formula, space group, theory, reflectance (450 nm) [%], reflectance (550 nm) [%], reflectance (633 nm) [%], reflectance (650 nm) [%]
PaGe3, Pm-3m, r2SCAN, 55, 56, 55, 56
Ag2MgSb, No. 123, r2SCAN, 65, 60, 58, 58
Sr2SbO2Se2, C2/m, r2SCAN, 24, 26, 24, 24
CaGa2PtRh, No. 119, r2SCAN, 51, 59, 57, 57
Al3CuLa2Pd4, No. 115, r2SCAN, 52, 54, 61, 63
Hf3Ir12V, No. 123, r2SCAN, 59, 61, 60, 58
Mn3V2W, No. 123, r2SCAN, 48, 48, 49, 49
Ag3Ga, No. 59, r2SCAN, 63, 64, 78, 80
GaPt2Sr2, No. 15, r2SCAN, 50, 53, 54, 54
AuCa3Ge2Sn3, No. 189, r2SCAN, 57, 56, 56, 56
CdGePt5, No. 123, r2SCAN, 61, 64, 62, 61
NTi3Zn, No. 63, r2SCAN, 48, 50, 55, 55
As2Cu2LiY, No. 164, r2SCAN, 43, 43, 45, 45
AlCaGe2, No. 164, r2SCAN, 48, 46, 44, 44
Ag3Au12Sc, No. 123, r2SCAN, 46, 64, 84, 86
BaIrN, No. 131, r2SCAN, 36, 41, 55, 58